Pd2 Pt1 Rh4(0001) slab [R-3m]
functional: r²SCAN
specific surface energy: 1.43 J/m2

Cr2 Ni1 O8 Si2 [P2_1/c], element: Li
functional: r²SCAN+U
Li insertion capacity: 76 mAh/g

ordered Sr0.5Ca0.5O2 [C2]
functional: r²SCAN
B0: 92 GPa

Cu47 Ge6 Pd1 [P-6]
functional: r²SCAN
calculated bandgap energy: 0.00 eV

Zr2W3Os [R-3m], (11-26) surface
functional: r²SCAN
work function φ: 3.81 eV

H4 N2 Zn1 [I-43m]
functional: r²SCAN
formation energy: -0.34 eV atom⁻¹
expt.: H4 N2 Zn1 (I41/acd): formation enthalpy -35 kcal/mol (powder)

Hf12 Mo4 N24 Sc7 Ti1 [C2]
functional: r²SCAN
energy above the convex hull of competing phases: 20 meV atom⁻¹
DOS at the Fermi level: 0.09 per eV per atom

Al2 C5 Cd2 Ti9 Tl2 [P-6m2]
functional: r²SCAN+rVV10
atomic volume: 14.8 Å³ per atom